Simulation summary

BaCu2Ge2O7 (Pnma), (011) surface plane, terminated by half a plane of O, with half a plane of O and Ge beneath by r²SCAN -> E_CBM − ESS (lowest unoccupied surface state) 0.64 eV, scalar surface stress ½ Tr f (positive if tensile) 0.4 N/m
Fe2InO4 (P2/c), (001) surface plane, terminated by half a plane of In, with O beneath by r²SCAN -> E_CBM − ESS (lowest unoccupied surface state) 0.11 eV, scalar surface stress ½ Tr f (positive if tensile) 0.0 N/m
BaIn2P2 (P63/mmc), (0001) surface, ending in In over P by r²SCAN+rVV10 -> E_CBM − ESS (lowest unoccupied surface state) 0.47 eV, scalar surface stress ½ Tr f (positive if tensile) -0.7 N/m
K6CdO4 (P6_3mc), (11-20) surface plane, terminated by K (out of KO), with O (out of KO) and K beneath by r²SCAN -> E_CBM − ESS (lowest unoccupied surface state) 0.78 eV, scalar surface stress ½ Tr f (positive if tensile) 0.1 N/m
lanthanum dioxymonocyanamide (P-3m1), (0001) surface plane, O-terminated, with La beneath by r²SCAN -> E_CBM − ESS (lowest unoccupied surface state) 0.13 eV, scalar surface stress ½ Tr f (positive if tensile) 3.7 N/m
SrHf4(AsO4)6 (R-3), (0001) surface plane, Hf-terminated, with 3 O beneath by r²SCAN -> E_CBM − ESS (lowest unoccupied surface state) 0.40 eV, scalar surface stress ½ Tr f (positive if tensile) 1.5 N/m
anti-K2NiF4-type Ba4Bi2O, (103) surface plane, terminated by half a plane of Ba, with Bi beneath by r²SCAN+rVV10 -> E_CBM − ESS (lowest unoccupied surface state) 0.11 eV, scalar surface stress ½ Tr f (positive if tensile) 0.1 N/m
α-zinc metaphosphate, (110) surface plane, O-terminated, with ZnO beneath by r²SCAN -> E_CBM − ESS (lowest unoccupied surface state) 0.49 eV, scalar surface stress ½ Tr f (positive if tensile) 2.2 N/m
chalcopyrite BeSiAs2, (001) surface plane, terminated by half a plane of As, with BeSi beneath by r²SCAN -> E_CBM − ESS (lowest unoccupied surface state) 0.66 eV, scalar surface stress ½ Tr f (positive if tensile) 1.0 N/m
Na2Mn(NH2)4 (P2_1/c), (10-1) surface plane, H-terminated, with H and Mn beneath by r²SCAN -> E_CBM − ESS (lowest unoccupied surface state) 0.25 eV, scalar surface stress ½ Tr f (positive if tensile) 0.2 N/m
InAlW2O8 (P-3m1), (0001) surface plane, terminated by half a plane of In, with O beneath by r²SCAN+U -> E_CBM − ESS (lowest unoccupied surface state) 0.36 eV, scalar surface stress ½ Tr f (positive if tensile) 0.6 N/m
LiCa2C3H (P4/mbm), (100) surface, ending in Ca over C by r²SCAN -> E_CBM − ESS (lowest unoccupied surface state) 0.65 eV, scalar surface stress ½ Tr f (positive if tensile) 0.7 N/m
PbC2O4·2H2O (Pnma), (100) surface plane, terminated by 2 O, with 2 H beneath by r²SCAN+rVV10 -> E_CBM − ESS (lowest unoccupied surface state) 0.10 eV, scalar surface stress ½ Tr f (positive if tensile) 0.8 N/m
InAl3N4 (Cm), (010) surface plane, InAl3N4-terminated, with InAl3N4 beneath by r²SCAN -> E_CBM − ESS (lowest unoccupied surface state) 0.54 eV, scalar surface stress ½ Tr f (positive if tensile) -0.3 N/m
Gd4Al4O11 (Pm), (010) surface plane, terminated by half a plane of Gd2O, with 2 O beneath by r²SCAN -> E_CBM − ESS (lowest unoccupied surface state) 0.67 eV, scalar surface stress ½ Tr f (positive if tensile) 1.6 N/m
CuAlS2 (P-4m2), (001) surface, ending in half a plane of Cu over S by r²SCAN -> E_CBM − ESS (lowest unoccupied surface state) 0.29 eV, scalar surface stress ½ Tr f (positive if tensile) -0.2 N/m